DFT results

- C16H22CdN4O8 (P-1): r2SCAN+rVV10 Vzz(Cd) 9.62 ×10²¹ V/m², asymmetry parameter of the electric field gradient at Cd 0.46
- Ni4Sc3Si2Sn2 (Immm, #71): DFT (r2SCAN) total DOS at the Fermi energy calculated with SOC 0.44 per eV per atom